* bixbyite In2O3 (space group Ia-3), point defect N(O), net spin 1 μB at charge +2 and 0 μB at charge +1: HSE06 + one-dimensional multiphonon theory (remark: one charge is never the lowest (negative U); other routes probably dominate; such values missed their lab check badly, and real capture can be far faster) direct multiphonon electron capture cross-section at room temperature, charge state +2 1.3e-16 cm², direct multiphonon electron capture cross-section at 150 K, charge state +2 2.8e-16 cm², direct multiphonon electron capture cross-section at 450 K, charge state +2 8.5e-17 cm², electron trapping coefficient at room temperature via direct multiphonon emission, trap charge state +2 prior to capture 3.4e-09 cm³/s, activation energy of the electron capture cross-section near 300 K, charge state +2 -0.03 eV
* MoN (space group Pnma), Rh migration by the vacancy mechanism, on Mo's site, paired with a vacancy of Mo, axes b < c < a: DFT-r2SCAN (remark: not checked against measurements; the perfect host can distort, which makes this less sure) vacancy–solute binding energy, positive for attraction 0.48 eV
* GaN (space group P63mc), Ga PKA, wurtzite structure, bonded to 4 N, 192-atom cell at 0 K, kicked along [0.78 0.11 -0.89 -1], 52° from pointing at a bonded neighbour, on a line that passes 1.1 Å from the Ga atom 4.4 Å ahead: r2SCAN molecular dynamics (remark: not checked against measurements; from the kinematics of one head-on collision with a free atom) threshold Xe ion energy for any lasting displacement damage 31.3 eV, threshold electron energy for any lasting knock-on damage 577 keV
* bare Al(111), reaction GeH4 → GeH3* + H* (dissociative adsorption), 1.10 nm² cell: transition-state theory on RPBE//r2SCAN+rVV10 (remark: r2SCAN+rVV10 missed its lab check on barriers) common logarithm of the barrier-crossing frequency per free site, in s⁻¹, from the gas at 1 Torr and 100 °C -7.6, common logarithm of the barrier-crossing frequency per free site, in s⁻¹, from the gas at 1 Torr and 200 °C -5.2, common logarithm of the barrier-crossing frequency per free site, in s⁻¹, from the gas at 1 Torr and 300 °C -3.6, common logarithm of the barrier-crossing frequency per free site, in s⁻¹, from the gas at 1 Torr and 400 °C -2.5